RPBE//rev-vdW-DF2 run on RuCl2(CO)3 adsorbed on the Ru(0001) surface precovered with 9.8 × 10^14 H atoms/cm², surface cell area 1.02 nm² (remark: the same calculation in rev-vdW-DF2 missed its lab check on clean surfaces) finished: adsorption energy E_ads (negative = bound) = -1.48 eV
LAK on r²SCAN geometries run on amorphous Ga-Zn-O with Ga:Zn = 2:1, Ga atom (neighbours O at 1.87, 1.91 and 1.95 Å; nearest metal Ga at 3.17 Å; 1.51 Å from the defect) with the most spin in its sphere at an O vacancy (charge +1; the missing O was bonded to 2 Ga and 1 Zn; nearest metals Ga at 1.5 Å, Zn at 2.3 Å, Ga at 2.4 Å, Ga at 3.0 Å and Ga at 3.1 Å) (remark: a learned potential made the glass; this form is never the stable one in HSE06) finished: s-orbital spin population in the atom's PAW sphere = 0.163 electrons, p-orbital spin population in the atom's PAW sphere = 0.110 electrons, atomic d spin population ρ_d within the PAW radius = 0.003 electrons
r²SCAN on r²SCAN+rVV10 geometries run on clean RuAl(110) surface, surface Ru atom (bonded to 6 Al and 4 Ru, and to Br of the adsorbate; 0.1 Å above the adsorbate-free surface's top heavy atom; one of 2 alike) beside adsorbed atomic Br, adsorbed at a surface density of 1.00 × 10¹⁴ per cm² finished: Bader effective charge of ruthenium in the ground state = -1.53 e, final-state partial charge on Ru from Bader analysis, including the charge of the core hole = -1.40 e
ωB97M-V//ωB97X-D3(BJ) run on gas-phase dissociative electron attachment e⁻ + GeMeCl2 → GeCl2 + CH3⁻ (remark: not checked against measurements) finished: 0 K thermochemical threshold energy = 1.16 eV
r²SCAN-D4//ωB97X-D3(BJ) run on gas-phase dissociative electron attachment e⁻ + Ru(acac)(CO) → Ru(CO)⁻ + acac, acac: acetylacetonato (remark: not checked against measurements) finished: 0 K thermochemical threshold energy = 2.69 eV
r²SCAN with a full core hole run on amorphous oxide with a metal composition of In:Ga:Zn = 10:1:1, O atom (neighbours Zn at 1.92 Å (which has 4 O), In at 2.07 Å (6 O), In at 2.11 Å (6 O)), quenched, defect-free, sample ID 3, 1 eV broadening applied, energy calibrant: measured ZnO peak (remark: not checked against measurements; a learned potential made the glass) finished: O K-edge XANES peak height (absolute cross section, peak 1 of 3) = 0.78 Mb, σ_abs at O K-edge peak 2 of 3 = 0.60 Mb, O K-edge absorption cross section at the 3rd of 3 peaks = 0.87 Mb
HSE06 run on Si dangling bond back-bonded to three O atoms near the SiO2/Si(111) interface, in the amorphous SiO2, 4.8 Å away from interface 2 (remark: one site in one model; this method missed its lab check) finished: ΔQ = (Σ m_i ΔR_i²)^½ between charge states +1 and 0 = 3.9 amu^½ Å
LAK on r²SCAN geometries run on am-InGaZnO4, O atom (bonded to 1 In, 1 Ga and 2 Zn; 3.45 Å from the defect) at an O vacancy (charge 0; the missing O was bonded to 1 In, 1 Ga and 1 Zn; nearest metals In at 1.4 Å, Ga at 1.6 Å, Zn at 2.3 Å, Zn at 2.8 Å and Zn at 3.0 Å) (remark: such values missed their lab check; a learned potential made the glass) finished: ¹⁷O C_Q = 2.90 MHz
PBEsol + Boltzmann transport with electron-phonon scattering run on purple plague (AuAl2) (Fm-3m) (remark: the same calculation in r2SCAN missed its lab check) finished: resistivity due to electron-phonon scattering at 295 K = 5.74 μΩ-cm, electron mean free path λ at 295 K, from the ρλ product and the phonon-limited resistivity = 17.6 nm
one-shot HSE06 on r²SCAN+rVV10 orbitals and geometries run on a free-standing (110) film of 8 cation layers cut from monoclinic (P21/c) HfO2, with 1 H2O taken up on each face per 38 Å² cell (remark: not checked against measurements; sensitive to the arrangement of H) finished: IE shift vs. bare film (from bulk E_v, avg. of both faces) = 0.73 eV
r²SCAN+rVV10 run on uncovered (110) face of tungsten, C atom (in C8H24N4Ta; bonded to 3 H and N, and to W of the surface) of reacted Ta(NMe2)5 (split into C8H24N4Ta (on W) and C2H6N (on W)), adsorbed at a surface density of 0.88 × 10¹⁴ per cm² (remark: other products may be lower) finished: minimum C–H bond length = 1.10 angstrom, largest bond length d(C–H) = 1.13 angstrom, length of the C–N bond = 1.46 angstrom, r(C_ads–W_surf) = 2.63 angstrom, height z (z = 0 at the top heavy atom of the adsorbate-free surface) = 2.5 angstrom
transition-state theory on rev-vdW-DF2//r²SCAN+rVV10 run on methylated a-SiO2 (SiOCH model) with 2.8 Si-CH3 and 1.4 OH per nm², reaction RuCpEt(CO)2 → Ru(C5H5)Et(CO)* + CO (RuCpEt(CO)2 = dicarbonyl(cyclopentadienyl)(ethyl)ruthenium) at a full inhibitor layer of (dimethylamino)trimethylsilane (bound by SiMe3(NMe2) + H* → SiC3H9* + C2H7N; 0.7 per nm²), 10 Pa gas pressure, 1.45 nm² cell (remark: not checked against measurements; an unconfirmed saddle; one patch of a glass that a learned potential made; the slab may have a lower form; with estimated vibrations) finished: log10[k(250 °C)/s⁻¹] for the adsorbed precursor state reacting = -10.1